O1-CoO$_2$ (P-3m1, trigonal)
functional: r2SCAN+U+rVV10
remark: without LO-TO splitting
highest zone-center phonon frequency: 614 cm⁻¹

orthorhombic Ca$_3$SbAs (Pmmn, orthorhombic)
functional: r2SCAN+rVV10
remark: has imaginary modes; without LO-TO splitting
highest zone-center phonon frequency: 261 cm⁻¹

rhombohedral Pr(HCO$_2$)$_3$ (R3m, rhombohedral)
functional: r²SCAN
remark: without LO-TO splitting
highest zone-center phonon frequency: 3035 cm⁻¹

triclinic RuCrLaO$_6$ (P-1, triclinic)
functional: r2SCAN+U
remark: without LO-TO splitting
highest zone-center phonon frequency: 711 cm⁻¹

rhombohedral NiZnY$_2$O$_6$ (R-3, rhombohedral)
functional: r2SCAN+U
remark: without LO-TO splitting
highest zone-center phonon frequency: 670 cm⁻¹

tetragonal Ga$_4$AuCu (P4/mmm, tetragonal)
functional: r²SCAN
remark: without LO-TO splitting
highest zone-center phonon frequency: 218 cm⁻¹

L21 SnTiPd$_2$
functional: r²SCAN
remark: has imaginary modes; without LO-TO splitting
highest zone-center phonon frequency: 180 cm⁻¹

cubic RuSr$_2$H$_6$ (Fm-3m, cubic)
functional: r²SCAN
remark: without LO-TO splitting
highest zone-center phonon frequency: 1786 cm⁻¹